crystal	system	functional	remark	ΔG of the reactant complex vs. separated reactants (25 °C) [kJ/mol]	Gibbs free energy of the first intermediate (adduct) relative to the separated reactants at 25 °C [kJ/mol]	G_rel of the 2nd TS (H transfer, 25 °C, reference: reactants at infinite separation) [kJ/mol]	Gibbs free energy change from the separated reactants to the second intermediate, an adduct, at 25 °C [kJ/mol]	ΔG‡ for H transfer via TS3 measured from the separated reactants at 25 °C [kJ/mol]	G_rel of the 3rd intermediate (adduct, T = 25 °C, zero at isolated reactants) [kJ/mol]
Si–N bond cleavage in Si(OH)₃-NHSi(CH₃)₃ (a cluster model of SiCN) by F⁻ in aqueous solution	1 M etchant, 3 more waters treated explicitly, associative channel	PBE0-D3(BJ)/SMD//B3LYP-D4	this method missed its lab check	11.5	45.8	66.5	53.8	51.6	43.3